Simulation summary

r²SCAN+rVV10 gives a single molybdenum adatom on W(110) whose surface layer is a quarter Bi (remark: this method missed its lab check on metal adatoms; the added element's arrangement is assumed; one such structure, met by chance) an adsorption energy from the isolated gas-phase atom, surface-incorporated or rearranged configuration of -7.641 eV. r²SCAN-D4//PBE0-D3(BJ) predicts that the gas-phase reaction TiEt(OMe)3 → TiH(OMe)3 + C2H4 (remark: not checked against measurements) has a ΔrH(298 K) of 133.6 kJ/mol. PBEsol on r²SCAN+rVV10 geometries gives (0001)-oriented wurtzite Al0.67Sc0.33N between shorted (111)-oriented platinum electrodes (8 cation planes thick, ordered alloy with zigzag chains of the rarer cation, fcc Pt strained to fit the film, abrupt single-domain model, with 2/3 N added for each outermost cation at its top interface, polarized toward the top interface) (remark: not checked against measurements) an electric field in the film perpendicular to the interfaces (positive in the polarisation direction) of 2.2 MV/cm. r²SCAN+rVV10 predicts that TiCl4 adsorbed on bare Ir(111) (coverage 0.98 per nm², intact) (remark: this method missed its lab check) has an E_slab+ads − E_slab − E_ads,free of -2.36 eV.